Calculated properties

- TaVWMo (F4̄3m, #216): DFT (r2SCAN) interband ε2 (3 eV) 20, interband ε2 (5 eV) 18
- Ni₃Pd (I4/mmm, #139): DFT (r2SCAN) interband ε2 (0.5 eV) 45, interband ε2 (0.75 eV) 34, interband ε2 (1 eV) 32, interband ε2 (1.25 eV) 36, interband ε2 (1.5 eV) 30, interband ε2 (2 eV) 22